compound & case & method & remark & result \\
\hline
Pt2 cluster on Al(111) & lowest heaped or upright form & r²SCAN+rVV10 & - & d$_{min}$(Pt-Pt) in the cluster 2.37 Å; shortest adsorbate–Al(surface) distance 2.35 Å; net Hirshfeld spin moment of the cluster 0.0 Bohr magnetons; cluster adhesion energy referenced to the unrelaxed gas-phase cluster in its supported shape (positive means bound) 5.46 eV \\
a 4-atom Pt cluster on Mo(110) & lowest heaped or upright form & r²SCAN+rVV10 & - & d$_{min}$(Pt-Pt) in the cluster 2.56 Å; shortest adsorbate–Mo(surface) distance 2.52 Å; cluster net charge from Bader analysis -2.27 e; net Hirshfeld spin moment of the cluster 0.0 Bohr magnetons; cluster adhesion energy referenced to the unrelaxed gas-phase cluster in its supported shape (positive means bound) 15.19 eV \\
a 5-atom Pt cluster on bare MgO(100) & lowest flat-lying form & r²SCAN+rVV10 & the program warned about an electronic state; the flat form may be barely stable, or a saddle & d$_{min}$(Pt-Pt) in the cluster 2.40 Å; shortest adsorbate–O(surface) distance 2.05 Å; cluster net charge from Bader analysis -0.76 e; net Hirshfeld spin moment of the cluster 0.1 Bohr magnetons; cluster adhesion energy referenced to the unrelaxed gas-phase cluster in its supported shape (positive means bound) 4.15 eV \\
platinum cluster (n = 5) on a bare TiN(100) substrate & lowest heaped or upright form & r²SCAN+rVV10 & - & d$_{min}$(Pt-Pt) in the cluster 2.50 Å; shortest adsorbate–N(surface) distance 1.98 Å; cluster net charge from Bader analysis -1.81 e; net Hirshfeld spin moment of the cluster 0.0 Bohr magnetons; cluster adhesion energy referenced to the unrelaxed gas-phase cluster in its supported shape (positive means bound) 11.20 eV \\
a 2-atom Pt cluster on bare cubic TaN(100), distorted & lowest flat-lying form & DFT (PBEsol) & a soft, vacancy-free slab, unlike the real crystal & d$_{min}$(Pt-Pt) in the cluster 2.58 Å; shortest adsorbate–Ta(surface) distance 2.62 Å; cluster net charge from Bader analysis -1.20 e; net Hirshfeld spin moment of the cluster 0.0 Bohr magnetons; cluster adhesion energy referenced to the unrelaxed gas-phase cluster in its supported shape (positive means bound) 7.31 eV \\
Pt_5 on clean tetragonal W$_{2}$N(001) (β-Mo$_{2}$N structure) & lowest flat-lying form & DFT (PBEsol) & the surface is metastable, as it has a lower form & d$_{min}$(Pt-Pt) in the cluster 2.70 Å; shortest adsorbate–N(surface) distance 2.39 Å; cluster net charge from Bader analysis -3.06 e; net Hirshfeld spin moment of the cluster 0.0 Bohr magnetons; cluster adhesion energy referenced to the unrelaxed gas-phase cluster in its supported shape (positive means bound) 23.47 eV \\
platinum cluster (n = 4) on a bare ZrN(100) substrate & lowest heaped or upright form & r²SCAN+rVV10 & - & d$_{min}$(Pt-Pt) in the cluster 2.51 Å; shortest adsorbate–N(surface) distance 2.01 Å; cluster net charge from Bader analysis -2.08 e; net Hirshfeld spin moment of the cluster 0.3 Bohr magnetons; cluster adhesion energy referenced to the unrelaxed gas-phase cluster in its supported shape (positive means bound) 12.25 eV \\
a 2-atom Pt cluster on Co(0001) & lowest heaped or upright form & RPBE & - & d$_{min}$(Pt-Pt) in the cluster 2.39 Å; shortest adsorbate–Co(surface) distance 2.43 Å; cluster net charge from Bader analysis -0.56 e; net Hirshfeld spin moment of the cluster 1.1 Bohr magnetons; cluster adhesion energy referenced to the unrelaxed gas-phase cluster in its supported shape (positive means bound) 3.31 eV \\